Calculated properties

Compound & Space group & System & Theory & Remark & Formation energy [eV] \\
\hline
ordered Ga0.875Al0.125As0.25Sb0.75 & Pm & neutral missing antimony atom (v_Sb) (site 2 of 6), pure-element reservoirs, 32-atom supercell & DFT-PBEsol & - & 2.43 \\
AlFO4Se & P-1 & neutral missing aluminum atom (v_Al) (site 1 of 2), pure-element reservoirs, 28-atom supercell & r2SCAN+D3(BJ) & - & 15.47 \\
Nb4GeSe8 & P-1 & neutral Se vacancy (site 1 of 4), 26-atom cell, from the pure elements & DFT-HSE06 & doubtful: it includes the strain energy of another functional's geometry & 3.00 \\
C4MoNb6Ta & P3m1 & neutral missing carbon atom (v_C) (site 2 of 4), pure-element reservoirs, 48-atom supercell & PET-MAD-S 1.6 (machine-learned potential) & - & 2.76 \\
Mo2Se8TiW & Pmm2 & neutral native molybdenum interstitial (Mo_i), pure-element reservoirs, 24-atom supercell & rVV10 & - & 2.77 \\
Au2MgSn & P4/mmm & neutral magnesium antisite on the tin site (Mg_Sn), pure-element reservoirs, 32-atom supercell & DFT-r2SCAN & - & -1.08 \\
Ti2Rh9Cu & P4/mmm & neutral Ti vacancy, 48-atom cell, from the pure elements & DFT-HSE06 & doubtful: it includes the strain energy of another functional's geometry & 5.40 \\
K8Na3Tl13 & R-3m & neutral sodium antisite on the thallium site (Na_Tl) (next to 5 K, 1 Na and 6 Tl), pure-element reservoirs, 24-atom supercell & DFT-PBEsol & - & 0.52 \\
orthorhombic CoLa2O4 & Cmce & neutral missing cobalt atom (v_Co), pure-element reservoirs, 28-atom supercell & DFT-PBEsol & doubtful & -0.91 \\
GeInNi & F-43m & neutral germanium antisite on the indium site (Ge_In), pure-element reservoirs, 24-atom supercell & DFT (LDA) & doubtful: it includes the strain energy of another functional's geometry & -0.08 \\
ordered Sc0.6In0.2Ga0.2N & R3m & neutral missing nitrogen atom (v_N) (site 4 of 5), pure-element reservoirs, 40-atom supercell & DFT-PBEsol & - & 2.41 \\
AuCu2 & P6_3/mmc & neutral interstitial carbon atom (C_i), copper-rich, 36 atoms/cell & DFT-r2SCAN & - & 3.25 \\
Ni3Si4Ti & Pm & neutral missing silicon atom (v_Si) (site 2 of 4), pure-element reservoirs, 32-atom supercell & DFT-r2SCAN & - & 0.51 \\
BiSc4Se2 & P2_1/m & neutral missing scandium atom (v_Sc) (8-fold site), pure-element reservoirs, 28-atom supercell & DFT-HSE06 & doubtful: it includes the strain energy of another functional's geometry & 1.44 \\
ordered In0.125Ga0.375Al0.5As & C2 & neutral aluminum antisite on the gallium site (Al_Ga) (site 1 of 2), pure-element reservoirs, 32-atom supercell & PET-MAD-S 1.6 (machine-learned potential) & - & -0.36 \\
Ba2CuGeSi2 & Fmmm & neutral missing barium atom (v_Ba) (next to 2 Cu, 2 Ge and 8 Si), pure-element reservoirs, 24-atom supercell & DFT-HSE06 & doubtful: it includes the strain energy of another functional's geometry & 3.50 \\